formula  space group  functional  result
HfMoSb₄  Cm  PBEsol, Reuss's bound at 300 K  PBEsol Reuss bulk modulus KR at 300 K 96 GPa
Cs2PbSe2  Pm  r²SCAN  enthalpy of formation -1.01 eV atom⁻¹
CsTaB₂O₆  Cm  HSE  magnetic moment 0.00 μB/atom
CsICl₂  R-3m  HSE06+D3  magnetic moment 0.00 μB/atom